Simulation summary

InBi (P4/nmm, No. 129) / r²SCAN+rVV10 / width of the energy range where the principal components of Re ε differ in sign 0.00 eV / average interband dielectric loss factor ε″ over the 800–2500 nm band 41
RuRh9Pt2 (P4/mmm, No. 123) / r²SCAN / width of the energy range where the principal components of Re ε differ in sign 0.00 eV / average interband dielectric loss factor ε″ over the 800–2500 nm band 78
CaMg4Pt2 (P4_2/mnm, No. 136) / r²SCAN / width of the energy range where the principal components of Re ε differ in sign 0.00 eV / average interband dielectric loss factor ε″ over the 800–2500 nm band 33
Mo2Rh6Pt (C2/m, No. 12) / r²SCAN / width of the energy range where the principal components of Re ε differ in sign 0.00 eV / average interband dielectric loss factor ε″ over the 800–2500 nm band 99
CmIn (P4/mmm, No. 123) / r²SCAN / width of the energy range where the principal components of Re ε differ in sign 0.00 eV / average interband dielectric loss factor ε″ over the 800–2500 nm band 28
Mg3Au2Zn4 (C2/m) / r²SCAN / width of the energy range where the principal components of Re ε differ in sign 0.00 eV / average interband dielectric loss factor ε″ over the 800–2500 nm band 38
Y2Ru3Rh (R-3m, No. 166) / r²SCAN / width of the energy range where the principal components of Re ε differ in sign 0.00 eV / average interband dielectric loss factor ε″ over the 800–2500 nm band 60
ScHf3S6 (C2/m, No. 12) / r²SCAN / width of the energy range where the principal components of Re ε differ in sign 0.20 eV / average interband dielectric loss factor ε″ over the 800–2500 nm band 7.3
Ti3Ta2Ge3 (P6_3/mcm, No. 193) / r²SCAN / width of the energy range where the principal components of Re ε differ in sign 0.00 eV / average interband dielectric loss factor ε″ over the 800–2500 nm band 37
Zr6Pd5Au (C2/m, No. 12) / r²SCAN / width of the energy range where the principal components of Re ε differ in sign 0.00 eV / average interband dielectric loss factor ε″ over the 800–2500 nm band 46
Sc4Ru3Sn (R-3m) / r²SCAN / width of the energy range where the principal components of Re ε differ in sign 0.00 eV / average interband dielectric loss factor ε″ over the 800–2500 nm band 37
Y3Tl5 (Cmcm) / r²SCAN / width of the energy range where the principal components of Re ε differ in sign 0.00 eV / average interband dielectric loss factor ε″ over the 800–2500 nm band 45
Y5Ir2Au (I4/mcm) / r²SCAN / width of the energy range where the principal components of Re ε differ in sign 0.00 eV / average interband dielectric loss factor ε″ over the 800–2500 nm band 42
Pd2CuAl3 (P4/mmm, No. 123) / r²SCAN / width of the energy range where the principal components of Re ε differ in sign 0.00 eV / average interband dielectric loss factor ε″ over the 800–2500 nm band 22
Mg3Ag12Zn (P4/mmm, No. 123) / r²SCAN / width of the energy range where the principal components of Re ε differ in sign 0.00 eV / average interband dielectric loss factor ε″ over the 800–2500 nm band 5.9
LaRu2Ga3 (Cmcm) / r²SCAN / width of the energy range where the principal components of Re ε differ in sign 0.00 eV / average interband dielectric loss factor ε″ over the 800–2500 nm band 43